Within HSE06 on r²SCAN geometries, a Ga atom (with a share of the trapped electrons; neighbours O at 1.86, 1.93 and 1.94 Å; nearest metal Ga at 2.51 Å; 2.6 Å from the defect) at interstitial H (charge -1; as a hydroxyl; nearest metals Zn at 2.5 Å, Ga at 2.5 Å, Ga at 2.5 Å, Ga at 2.6 Å and Ga at 2.8 Å) in a-Ga-Zn-O (cation ratio Ga:Zn = 5:1) (remark: such values missed their lab check; a learned potential made the glass; metals trap two of the electrons; includes a lasting rearrangement of the glass; the sign means little, as η is near 1) is found to have a quadrupole coupling C_Q of ⁷¹Ga of -21.4 MHz and a field-gradient asymmetry η of 0.92.
Within r²SCAN+rVV10, GaS monolayer, free-standing, with one top-side S point vacancy and one Re atom (remark: not checked against measurements; the top is a crossing of two electronic states; a trap on the path costs more to leave; from below, a trap on the path costs more to leave; the highest hop lies on one face, not in the crossing; leaving the opening costs more) is found to have a barrier to pass through the sheet from where it lands (from above) of 3.51 eV and a barrier to pass through the sheet from where it lands (from below) of 0.58 eV.
Within DD-PBE0 on HSE06 geometries, N on O's site next to N on O's site in MgO (space group Fm-3m) (charge +3, spin 1/2, about C2v symmetry, nucleus: N with 1 N at 1.19 Å and 4 Mg at 1.98 to 2.51 Å, part of the defect, 1.19 Å from the atom with the most spin) is found to have an isotropic ¹⁴N hyperfine coupling a of 9.10 MHz, an axial ¹⁴N hyperfine coupling b (A∥ = a + 2b) of 25.7 MHz, a quadrupole coupling eQVzz/h of ¹⁴N of 6.51 MHz and a net spin on the atom (in its Voronoi cell) of 0.387 electrons.
Within HSE06 on r²SCAN geometries, an O atom (bonded to 3 Ga and 1 Zn; 2.76 Å from the defect) at an O vacancy holding one H (charge +1; as H on metal; the missing O was bonded to 2 Ga and 2 Zn; nearest metals Ga at 1.7 Å, Ga at 2.2 Å, Zn at 2.5 Å, Zn at 2.5 Å and Zn at 2.9 Å) in a-Ga-Zn-O (cation ratio Ga:Zn = 2:1) (remark: such values missed their lab check; a learned potential made the glass) is found to have a quadrupole coupling C_Q of ¹⁷O of -2.97 MHz.
Within DFT-HSE06, the Ga_Ge-H_i associate in germanium (Ge) (in its lowest form at each charge) is found to have a lowest principal value of the elastic dipole (positive if it expands the crystal) (charge 0) of 4.2 eV, a middle principal value of the elastic dipole (positive if it expands the crystal) (charge 0) of 4.2 eV and a highest principal value of the elastic dipole (positive if it expands the crystal) (charge 0) of 7.2 eV.
Within DFT-r2SCAN, Mn substituting for Al at the Σ5 (210)[001] symmetric tilt grain boundary in CsCl-type NiAl (1.36 solute atoms per nm²) is found to have a shortest Mn-Ni distance of 2.49 Å, a shortest Mn-Al distance of 2.85 Å, a Bader charge of the Mn solute of 0.58 e, an expansion normal to the boundary, relative to the clean one of 0.00 Å and a magnetic moment of the Mn solute of 3.74 μB.
Within PBE0-D3(BJ)/SMD//B3LYP-D4, the aqueous cleavage of the Si-O bond of Si(C(CH3)3)(OH)2-OSiH3 (a cluster model of a low-k film or a silane's monolayer) by HF (3 further explicit waters, etchant at 1 mol/L, associative path) (remark: this method missed its lab check) is found to have a Gibbs energy of the reactant complex relative to the separated reactants (25 °C) of 14.9 kJ/mol, a Gibbs energy of the first transition state relative to the separated reactants (Si-F forms and H transfer, 25 °C) of 81.1 kJ/mol, a Gibbs energy of the first intermediate relative to the separated reactants (adduct, 25 °C) of 73.9 kJ/mol, a Gibbs energy of the second intermediate relative to the separated reactants (adduct, 25 °C) of 64.5 kJ/mol and a Gibbs energy of the product complex relative to the separated reactants (25 °C) of 6.3 kJ/mol.
MgZnO2(Pmc21):Ga_Mg 6.25%, 1.3×10²¹ cm⁻³ (ordered alloy, periodic array of neutral dopants, at the undoped r2SCAN lattice, no spin-orbit coupling) was studied in DFT-r2SCAN (remark: not checked against measurements), where its dopant scattering potential for electrons (rms matrix element times cell volume, between states 0.74 Å⁻¹ apart and 1.26 eV from the band edge) equals 79 eV Å³.
an adsorbed Hf monomer on Ru(0001) with a complete H adlayer occupying the threefold fcc sites was studied in r²SCAN+rVV10 (remark: the adatom is metastable, as it's lower once it enters or rearranges the surface), where its distance to the nearest Ru atom (at its lowest site) equals 2.47 Å, its height above the clean surface's outermost atom (at its lowest site) equals 0.96 Å, its Bader charge (at its lowest site) equals 1.33 e and its magnitude of its Hirshfeld spin moment (at its lowest site) equals 0.00 μB.
Within DFT-r2SCAN, an H atom (neighbours Ga at 1.63 Å (which has 3 O), In at 1.95 Å (4 O); nearest O at 2.55 and 2.70 Å; H at 2.15 Å) at an O vacancy holding two H (charge 0; as two H on metals; the missing O was bonded to 2 In and 2 Ga; nearest metals Ga at 2.0 Å, Ga at 2.0 Å, In at 2.6 Å, In at 2.6 Å and Ga at 3.5 Å) in amorphous In-Ga oxide (In:Ga = 2:1) (remark: such values missed their lab check, which had only other elements; a learned potential made the glass) is found to have a quadrupole coupling C_Q of ²H of 0.072 MHz and a field-gradient asymmetry η of 0.28.
The etch step (*P)2(*PH)InCl → the surface without it + InCl(g) (InCl leaving; once the site has reacted with 1 HCl) on clean InP(110) (1.47 nm² cell) was studied in r²SCAN+rVV10 (remark: not checked against measurements), where its reaction energy (to the separated products) equals 2.95 eV.
Within BEEF-vdW on rescaled rev-vdW-DF2 geometries, Pd_Co in CoAl(110) (Al/Co-terminated, site depth 0.2 Å) (remark: the same calculation in rev-vdW-DF2 missed its lab check on pure metals) is found to have a substitution energy (Pd taken from solid Pd, Co returned to ferromagnetic solid Co) of -1.08 eV and a segregation energy (from the like site 4.1 Å deep, negative if this site is favored) of -1.05 eV.
the reaction SiH3CH3* → CH3* + SiH3* on Ni-terminated δ-Ni2Si(100) (axes b < a < c) precovered with 2.9 CH2CHCH2 per nm² (1.05 nm² cell) was studied in harmonic transition-state theory on r²SCAN+rVV10//rev-vdW-DF2 (remark: the same calculation in rev-vdW-DF2 missed its lab check on clean surfaces' barriers; the layer rearranges into a higher form than its reference, and a lower one may exist; the barrier may be too high, as the path starts above the reactants' lowest state; an earlier saddle may be higher), where its log10 of the forward rate constant in s⁻¹ (200 °C) equals -2.6, its log10 of the forward rate constant in s⁻¹ (300 °C) equals 0.1, its log10 of the forward rate constant in s⁻¹ (400 °C) equals 1.9 and its log10 of the backward rate constant in s⁻¹ (300 °C, per site at unit coverages) equals 2.9.
Within DFT-r2SCAN, the N_O-S_O associate in alpha-quartz silicon dioxide (space group P3_221, no. 154) (in its lowest form at each charge) (remark: not checked against measurements) is found to have a relaxation volume (charge 0) of 20.5 Å³.
Within PBE0-D3(BJ) on r²SCAN+rVV10 geometries, the reaction Al-O + H2O → Al-OH + H-O of one molecule with one Al-O bond in amorphous phase of LaAlO3 (at one 1.71 Å bond picked for a low transition state, with the attacked Al bonded to 4 O, and the leaving O to 1 Al and 2 La at angles of 128° and 130° to the bond) (remark: barely checked against measurements; a learned potential made the glass; other bonds change too; probably about 0.2 eV too low, to judge by coupled cluster on molecules; the search is unsure in glasses with a metal; includes the molecule's move from another atom, where it may react more easily; the attacked bond doesn't fully break) is found to have an activation barrier (from the molecule's lowest state beside the bond) of 0.28 eV.
The Mg_Al-H_i associate in aluminium nitride (AlN) (charge +1, spin 1/2, about Cs symmetry, nucleus: Mg with 4 N at 1.98 to 2.23 Å, part of the defect, 2.23 Å from the atom with the most spin) was studied in DFT-HSE06 (remark: the isotropic part lacks core polarization), where its isotropic ²⁵Mg hyperfine coupling a equals 10.6 MHz and its axial ²⁵Mg hyperfine coupling b (A∥ = a + 2b) equals -1.86 MHz.